Simulation summary

We ran r2SCAN+rVV10 on C16H32N2O9 (space group #5) and found that its hydrostatic pressure coefficient of the energy gap is 121 meV/GPa, its calculated band gap volume deformation potential is -2.77 eV, its calculated dE_g^dir/d ln V is -2.96 eV and its incompressibility K is 22.9 GPa.
We ran r2SCAN+rVV10 on Sr2CaTe3 (space group #71) and found that its hydrostatic pressure coefficient of the energy gap is -68.6 meV/GPa, its calculated band gap volume deformation potential is 2.61 eV, its calculated dE_g^dir/d ln V is 1.60 eV and its incompressibility K is 38.1 GPa.
We ran r2SCAN+rVV10 on Ca3Al2Sb4 (space group #15) and found that its hydrostatic pressure coefficient of the energy gap is -53.0 meV/GPa, its calculated band gap volume deformation potential is 2.18 eV, its calculated dE_g^dir/d ln V is 2.48 eV and its incompressibility K is 41.2 GPa.
When C6H8FeN8O2S2 (space group #15) is calculated with r2SCAN+rVV10, the hydrostatic pressure coefficient of the energy gap is -21.7 meV/GPa, the calculated band gap volume deformation potential is 0.47 eV, the calculated dE_g^dir/d ln V is 0.55 eV, the slope of ln(magnetic moment) vs. ln(volume) is -0.03 and the incompressibility K is 21.8 GPa.